With r²SCAN, we obtain for an O atom (bonded to 3 Ga; 3.74 Å from the defect) at interstitial H (charge -1; as a hydroxyl; nearest metals Zn at 2.5 Å, Ga at 2.5 Å, Ga at 2.5 Å, Ga at 2.6 Å and Ga at 2.8 Å) in amorphous gallium-zinc oxide (5:1 Ga:Zn) (remark: such values missed their lab check; a learned potential made the glass; metals trap two of the electrons; includes a lasting rearrangement of the glass) a ¹⁷O quadrupole coupling constant (C_Q) of 5.53 MHz and an EFG asymmetry parameter η of 0.30.
Calculations on vacancy-mediated migration of palladium in hexagonal osmium (Os) in P6_3/mmc, #194 (replacing osmium, with an osmium-site vacancy as its partner) with r²SCAN yield a palladium Bader net charge in the minimum-energy state of -0.19 e, a magnetic moment of Pd in the lowest-energy state of 0 Bohr magnetons, a relaxation volume Ω_rel of the lowest-energy state of -3.5 Å³ and a d_min(Pd-Os) in the lowest-energy configuration of 2.69 Å.
With harmonic transition-state theory on RPBE//rev-vdW-DF2, we obtain for *Co(CH2CHCH2)(CO)3 decomposition to *Co(CO)3 + *CH2CHCH2 over the Si-terminated (111) facet of CoSi2 already covered by 8.1 Cl adatoms per nm² (1.49 nm² of surface per periodic cell) (remark: the surface itself rearranges; a lower path may have been missed; may be too fast, as any rise to the separated fragments isn't counted) a log10(sr) at 300 °C, with sr the reactive sticking coefficient without blocking by the layer of -33.5.
Calculations on SiH2Cl2 on unpassivated NiO(100) (0.73 intact molecules per nm²) with r2SCAN+rVV10 (remark: no Hubbard U) yield a net charge of the adsorbed species by Bader partitioning of 0.14 e, an E_vac(after adsorption) − E_vac(before adsorption) of 0.68 eV and an absolute net spin population of the adsorbate from Hirshfeld analysis of 0.00 Bohr magnetons.
Calculations on AsH3 adsorbed on amorphous Al2O3 with 7.2 F per nm² (coverage 0.90 per nm², intact) with r2SCAN+rVV10 (remark: one small patch, and a learned potential made the glass; the surface is metastable, as it has a lower form) yield a shortest bond length between an As atom of the adsorbate and an Al atom of the surface of 2.66 Å and a largest As-H bond length change upon adsorption of -0.018 Å.
With r2SCAN with HSE06 band edges, we obtain for a niobium-for-gallium substitution in luzonite Ga0.75Al0.25As in P-43m, #215 (atomically ordered alloy, each species in equilibrium with its pure elemental phase) (remark: not checked against measurements) a formation energy with the Fermi level at midgap of 1.71 eV and a thermodynamically stable charge state at EF = E_VBM + Eg/2 of 0.00 e.
With HSE06-D3(BJ)//r2SCAN+rVV10, we obtain for the etch step H2O2(g) → H2O (near the surface, with no covalent bond to it) + O (on the site's own Si and its neighbour Si), with the surface's Si-Si (the named bond) parted (the first reaction of H2O2 near the Si-Si chain bond of (*Si)(*SiH)2Si(OH)) on slab of Si(110) whose top-layer atoms are each capped with one H (computational cell spanning 1.25 nm² in the surface plane) (remark: r2SCAN+rVV10 missed its lab check on barriers; a structure isn't fully relaxed; another bond may react more easily) an Ea (from the adsorbed state) of 1.17 eV, a barrier height relative to the separated reactants of 0.82 eV and an energy barrier for the reverse reaction of 5.80 eV.
Calculations on a free-standing 1.32 nm thick (110) film of Os2Al3 in I4/mmm (6 atomic layers) with r²SCAN (remark: not checked against measurements) yield an excess energy with respect to bulk at 0 K of 0.307 eV/atom and an energy relative to bulk, normalised to the nominal surface area (T = 0 K) of 2.37 J/m^2.